According to r2SCAN ΔSCF on r2SCAN+rVV10 geometries, an N atom (bonded to 2 H and N, and to Hf of the surface) of intact adsorbed N2H4 on amorphous HfO2 bearing 6.7 OH groups per square nanometer (coverage = 0.84/nm2) (remark: not checked against measurements; one small patch, and a learned potential made the glass) has a N 1s XPS chemical shift referenced to the N atom bonded to N and 2 H in the free N2H4 molecule of -0.03 eV, a N 1s BE shift due to initial-state effects (ref. N bound to 2 H and N in N2H4 vapour) of 1.73 eV and a final-state contribution to the N 1s core-level shift relative to N bonded to 2 H and N in gas-phase N2H4 of -1.76 eV.
According to HSE06+rVV10 on r2SCAN+rVV10 geometries, Nb single atom on freestanding 1H-MoS2 (monolayer) with a 21.8° tilt grain boundary of 5-7 dislocation cores and S-S bonds (remark: the same calculation in r2SCAN+rVV10 missed its lab check) has an Eb at the lowest-energy site, relative to the free atom (positive = bound) of 9.29 eV and an energy change from an adatom on the pristine sheet to the most stable site of -6.60 eV.
According to r2SCAN+rVV10, the etch step ClF3(g) → ClF2 (near the surface, with no covalent bond to it) + F (on 1 B), where the ClF2 is held as an anion (ClF3 breaking its Cl-F bond) on monolayer h-BN (1.35 nm² cell) (remark: not checked against measurements) has an energy of adsorption before reaction (negative = favourable) of -0.42 eV and an energy of reaction (infinitely separated reactants to product) of -0.10 eV.
According to RPBE ΔSCF on r2SCAN+rVV10 geometries, an In atom (bonded to 3 C, and to O of the surface) of intact adsorbed InMe3 on 0.5 ML O(3-fold hollow)/Mo(110)-(2×1) (coverage = 0.89/nm2) (remark: its lab check passed, but had no case like this; its calibration, in a metal, may not carry over; at best metastable, as a reacted form is lower) has an In 3d5/2 core-level binding energy relative to EF (calibrated against one experimental peak) of 443.59 eV.
At the PBEsol level, the asymmetric 33° grain boundary (-1 -4 5 14)/(-1 -5 6 13) in hcp Ru (remark: not checked against measurements) shows a specific grain boundary energy of 2.39 J/m2.
At the B2GP-PLYP-D3(BJ)//ωB97X-D3(BJ) level, the gas-phase dissociative electron attachment e⁻ + SiH(OMe) → Si(OMe)⁻ + H (remark: not checked against measurements) shows a reaction threshold energy from thermochemistry at 0 K of 2.69 eV.
At the transition-state theory on r2SCAN+rVV10 level, the reaction AsH3(g) → AsH2* + H* (dissociative adsorption; AsH2 goes to the Ge atom and H to the Sn atom) at neighbouring atoms of two dimers in one row (bare Ge and bare Sn) on clean germanium (001) surface with a 2×1 reconstruction (2.56 nm² supercell) (remark: this method missed its lab check on barriers) shows a log10 of the gas-surface reaction rate in s⁻¹ per free site at a reactant gas pressure of 1 Torr and 300 °C of 4.1, a log10 of the gas-surface reaction rate in s⁻¹ per free site at a reactant gas pressure of 1 Torr and 400 °C of 3.8 and a log10 of the gas-surface reaction rate in s⁻¹ per free site at a reactant gas pressure of 1 Torr and 500 °C of 3.6.
At the ωB97M-V/SMD//B3LYP-D4 with 12 explicit outer waters level, aqueous [Al(C6H13NO4)(OH)(H2O)4]²⁺ (octahedral, singlet, ligand bound by 1 carboxyl O, protonated at alcohol O ×2 and amine N; ligand, in any protonation state: bicinate) shows a Σq_IAO(outer H2O) of 0.40 e.
According to rev-vdW-DF2, Ti(cyclo[CCHCHCHCH])(CH3)2Cp adsorbed on Si-terminated TiSi(210) (axes b < c < a) has a shortest Ti-Si distance (adsorbate Ti, surface Si) of 2.68 Å, a shortest adsorbate-surface Ti-Ti bond length of 3.26 Å, a shortest C-Ti distance (adsorbate C, surface Ti) of 2.28 Å, a shortest H-Ti distance (adsorbate H, surface Ti) of 2.08 Å, a shortest C-Si distance (adsorbate C, surface Si) of 1.99 Å and a longest titanium-carbon bond length in the adsorbate of 2.39 Å.
According to RPBE//rev-vdW-DF2, the surface reaction CHNH2(a) → CNH2(a) + H(a) on the Si termination of hexagonal MoSi2(10-11) (remark: not checked against measurements) has a ΔE_rxn (species adsorbed separately) of 0.04 eV.
According to PBEsol, wurtzite Al0.75Sc0.25N with Si on 6.25% of the cation sites and compensating vacancies on 2.08% of the cation sites ((0001) film at +1% biaxial strain, one quasi-random Al32Sc12Si3N48 cell) (remark: the same calculation in r2SCAN+rVV10 missed its lab check) has a thickness-mode electromechanical coupling coefficient kt² of 23.6 %.
At the LAK on r2SCAN geometries level, a Zn atom (neighbours O at 1.92, 1.96, 2.08, 2.08 and 2.19 Å; nearest metal Zn at 2.61 Å; 3.9 Å from the defect) at interstitial H (charge 0; as H on metal; nearest metals In at 1.9 Å, Ga at 2.0 Å, Zn at 2.4 Å, In at 3.5 Å and Zn at 3.6 Å) in a-InGaZnO (In:Ga:Zn = 3:1:1) (remark: a learned potential made the glass; the structure isn't a minimum in HSE06; this form is never the stable one in HSE06) shows a s-orbital spin population in the atom's PAW sphere of -0.005 electrons, a p component of the local spin magnetization in the PAW sphere of 0.001 electrons and a d contribution to the atomic spin moment inside the PAW sphere of 0.024 electrons.
At the HSE06 on r2SCAN geometries level, an O atom (neighbours Zn at 2.00 Å (which has 4 O), Zn at 2.00 Å (4 O), Zn at 2.06 Å (4 O), In at 2.25 Å (5 O); 2.62 Å from the defect) at interstitial H (charge 0; as H on metal; nearest metals Zn at 1.8 Å, Zn at 1.9 Å, Zn at 2.9 Å, Zn at 2.9 Å and Ga at 3.2 Å) in a-InGaZnO (In:Ga:Zn = 1:1:4) (remark: a learned potential made the glass; this form is never the stable one in HSE06) shows a ¹⁷O isotropic hyperfine coupling constant of -22.2 MHz, a principal ¹⁷O hyperfine coupling constant of smallest magnitude of -13.6 MHz, an intermediate-magnitude principal value of the ¹⁷O hyperfine tensor of -13.9 MHz and a ¹⁷O hyperfine tensor eigenvalue of greatest magnitude of -39.2 MHz.
According to ωB97M-V/SMD//B3LYP-D4, the aqueous cleavage of the B-O bond of B(OH)2-OSi(OH)3 (a cluster model of borosilicate glass) by water (3 further explicit waters, in pure water, associative path) (remark: this method missed its lab check) has a free energy of the product complex with respect to the isolated reactants at 25 °C of 14.0 kJ mol⁻¹.
At the ωB97X-D3(BJ) level, gaseous SiCl3(NMe2)⁺ (doublet, cation of: trichloro(dimethylamino)silane) shows a q_Hirshfeld(Si) of 0.42 e, a Hirshfeld charge on each Cl atom of 0.00 e, a sum of Hirshfeld atomic charges in the dimethylamido ligand of 0.58 e, a Hirshfeld spin population ρ_spin(Si) of 0.03, a spin population (Hirshfeld) of each chlorine atom of 0.00 and a Hirshfeld spin population on the dimethylamido ligand of 0.93.
According to rev-vdW-DF2, the reaction Al(C2H5)(Cp)* → Al(Cp)* + C2H5* on Al-terminated RuAl(100) (remark: this method puts whole depositions too far uphill) has a ΔE_rxn (species adsorbed separately) of 0.44 eV.